First-principles data

We ran r2SCAN+rVV10 on polar orthorhombic (Pca21) HfO2 with C on 3.12% of the anion sites and compensating vacancies on 3.12% of the O sites (stress-free, Hf32C2O60 cell, single domain, axis 1 the long one and 3 along the polarization as counted from fluorite) (remark: not checked against measurements) and found that its d33 is -2.1 pm/V, its d31 is -2.2 pm/V, its d32 is -1.3 pm/V, its d15 is -0.4 pm/V, its d24 is 7.8 pm/V and its clamped-film piezoelectric coefficient d33,f along c is -3.19 pm/V. When Hf0.5Zr0.5O2 (polar orthorhombic, No. 29) doped with Ge and Ce on 3.12% and 3.12% of the cation sites respectively (stress-free, one quasi-random Hf15Zr15GeCeO64 cell, single domain, axis 1 the long one and 3 along the polarization as counted from fluorite) is calculated with DFT (LDA) (remark: not checked against measurements), the d33 is -3.2 pm/V, the d31 is -1.5 pm/V, the d32 is -2.3 pm/V, the d15 is -1.8 pm/V, the d24 is 9.1 pm/V and the clamped-film piezoelectric coefficient d33,f along c is -4.47 pm/V. When vacancy-compensated Y-doped Pca2₁ Hf0.75Zr0.25O2, Y on 12.5% of cation sites and vacancies on 3.12% of O sites (stress-free, one quasi-random Hf21Zr7Y4O62 cell, single domain, axis 1 the long one and 3 along the polarization as counted from fluorite) is calculated with DFT-r2SCAN (remark: not checked against measurements), the d33 is -0.7 pm/V, the d31 is 0.4 pm/V, the d32 is -2.7 pm/V, the d15 is 2.1 pm/V, the d24 is 8.6 pm/V and the clamped-film piezoelectric coefficient d33,f along c is -1.46 pm/V. When Ca-doped wurtzite ZnS with Ca on 25% of cation sites (stress-free, one quasi-random Zn36Ca12S48 cell, single domain) is calculated with DFT-r2SCAN (remark: not checked against measurements; uncertain, as one strain is very soft), the d33 is 21.7 pm/V, the d31 is -10.6 pm/V and the d15 is -11.9 pm/V. When Sr/Ge co-substituted wurtzite GaN with cation-site fractions of 4.17% Sr and 4.17% Ge (stress-free, one quasi-random Ga44Sr2Ge2N48 cell, single domain) is calculated with DFT-PBEsol (remark: the same calculation in r2SCAN+rVV10 missed its lab check), the d33 is 3.0 pm/V, the d31 is -1.6 pm/V, the d15 is -3.8 pm/V and the clamped-film piezoelectric coefficient d33,f along c is 2.12 pm/V. When HfO2 (polar orthorhombic, No. 29) doped with Ca and W on 6.25% and 6.25% of the cation sites respectively (stress-free, one quasi-random Hf28Ca2W2O64 cell, single domain, axis 1 the long one and 3 along the polarization as counted from fluorite) is calculated with r2SCAN+rVV10 (remark: not checked against measurements), the d33 is -2.2 pm/V, the d31 is -3.9 pm/V, the d32 is -1.7 pm/V, the d15 is -2.8 pm/V, the d24 is 7.2 pm/V and the clamped-film piezoelectric coefficient d33,f along c is -3.89 pm/V. We ran r2SCAN+rVV10 on ZrO2 (polar orthorhombic, No. 29) doped with La and V on 9.38% and 9.38% of the cation sites respectively (stress-free, one quasi-random Zr26La3V3O64 cell, single domain, axis 1 the long one and 3 along the polarization as counted from fluorite) (remark: not checked against measurements; the polar phase is strongly distorted; uncertain, as one strain is very soft) and found that its d33 is -0.7 pm/V, its d31 is -23.1 pm/V, its d32 is -8.1 pm/V, its d15 is -16.9 pm/V and its d24 is 16.5 pm/V. We ran DFT-r2SCAN on Pca2_1 ZrO2:(Y,Gd) with 3.12% Y and 3.12% Gd on the cation sublattice and 1.56% charge-compensating V_O on the O sublattice (stress-free, one quasi-random Zr30YGdO63 cell, single domain, axis 1 the long one and 3 along the polarization as counted from fluorite) (remark: not checked against measurements) and found that its d33 is -1.9 pm/V, its d31 is -2.8 pm/V, its d32 is -3.2 pm/V, its d15 is -3.4 pm/V, its d24 is 8.7 pm/V and its clamped-film piezoelectric coefficient d33,f along c is -3.76 pm/V. When wurtzite ZnO doped with Sn (2.08% of cation sites), charge-compensated by cation vacancies (2.08% of cation sites) (stress-free, one quasi-random Zn46SnO48 cell, single domain) is calculated with DFT-r2SCAN (remark: the same calculation in r2SCAN+rVV10 missed its lab check), the d33 is 14.1 pm/V, the d31 is -6.2 pm/V, the d15 is -12.4 pm/V and the clamped-film piezoelectric coefficient d33,f along c is 7.41 pm/V. We ran r2SCAN+rVV10 on polar orthorhombic (Pca21) ZrO2 with Ca on 3.12% of the cation sites and W on 3.12% of the cation sites (stress-free, one quasi-random Zr30CaWO64 cell, single domain, axis 1 the long one and 3 along the polarization as counted from fluorite) (remark: not checked against measurements) and found that its d33 is -2.8 pm/V, its d31 is -4.1 pm/V, its d32 is -2.9 pm/V, its d15 is -3.4 pm/V, its d24 is 8.7 pm/V and its clamped-film piezoelectric coefficient d33,f along c is -4.89 pm/V. When vacancy-compensated Sc-doped Pca2₁ Hf0.75Zr0.25O2, Sc on 12.5% of cation sites and vacancies on 3.12% of O sites (stress-free, one quasi-random Hf21Zr7Sc4O62 cell, single domain, axis 1 the long one and 3 along the polarization as counted from fluorite) is calculated with DFT-HSE06 (remark: not checked against measurements; functionals disagree widely), the d33 is -0.4 pm/V and the clamped-film piezoelectric coefficient d33,f along c is -1.29 pm/V. We ran r2SCAN+rVV10 on ZrO2 (polar orthorhombic, No. 29) doped with Ge and Sn on 3.12% and 3.12% of the cation sites respectively (stress-free, one quasi-random Zr30GeSnO64 cell, single domain, axis 1 the long one and 3 along the polarization as counted from fluorite) (remark: not checked against measurements) and found that its d33 is -3.1 pm/V, its d31 is -5.9 pm/V, its d32 is -3.1 pm/V, its d15 is -5.2 pm/V, its d24 is 9.5 pm/V and its clamped-film piezoelectric coefficient d33,f along c is -5.46 pm/V. We ran DFT-PBEsol on polar orthorhombic (Pca21) Hf0.75Zr0.25O2 with Si on 6.25% of the cation sites (stress-free, one quasi-random Hf23Zr7Si2O64 cell, single domain, axis 1 the long one and 3 along the polarization as counted from fluorite) (remark: not checked against measurements; uncertain, as one strain is very soft) and found that its d33 is -3.5 pm/V, its d31 is -7.0 pm/V, its d32 is -0.9 pm/V, its d15 is -12.9 pm/V and its d24 is 11.4 pm/V. We ran DFT-r2SCAN on wurtzite Zn0.67Mg0.33O doped with Sc (12.5% of cation sites), charge-compensated by cation vacancies (6.25% of cation sites) (stress-free, one quasi-random Zn23Mg16Sc6O48 cell, single domain) (remark: the same calculation in r2SCAN+rVV10 missed its lab check; uncertain, as one strain is very soft; functionals disagree widely) and found that its d33 is 58.3 pm/V. When ZrO2 (polar orthorhombic, No. 29) doped with Zn and Mo on 6.25% and 6.25% of the cation sites respectively (stress-free, one quasi-random Zr28Zn2Mo2O64 cell, single domain, axis 1 the long one and 3 along the polarization as counted from fluorite) is calculated with r2SCAN+rVV10 (remark: not checked against measurements), the d33 is -2.7 pm/V, the d31 is -7.3 pm/V, the d32 is -3.6 pm/V, the d15 is -4.6 pm/V, the d24 is 10.6 pm/V and the clamped-film piezoelectric coefficient d33,f along c is -5.61 pm/V.